Simulation summary

Ca2SrBaO4 [#65] by PBEsol+D3(BJ) -> hole mass (harmonic mean over directions) 0.971 m_e, highest zone-centre vibration of the computed cell 503.6 cm⁻¹
ordered GaAs0.5Sb0.5 [#25] by PET-OMAD-S (machine-learned potential) -> volume 25.5 Å³/atom
BeTe [#136], ε_[110] = -2%, uniaxial by DFT-r2SCAN -> static dielectric constant 7.9
CuTa2CS2 [#156] by PET-OMAD-S (machine-learned potential) -> lowest optical phonon at the zone centre (negative if imaginary) 75.46 cm⁻¹